the reaction Ru(chd)(CO)3* → Ru(cyclo[CH2CHCHCHCHCH])(CO)3* + H* on Ru(0001) precovered with 7.5 CO per nm², 1.59 nm² cell, chd: 1,3-cyclohexadiene
functional: r2SCAN+rVV10//rev-vdW-DF2
remark: the same calculation in rev-vdW-DF2 missed its lab check on clean surfaces' barriers; the barrier may be too high, as the path starts above the reactants' lowest state
activation energy (E_a) relative to the adsorbed reactant state: 1.62 eV
reverse barrier referenced to the products adsorbed separately: 1.44 eV
apparent activation energy relative to the gas-phase reactant: -2.39 eV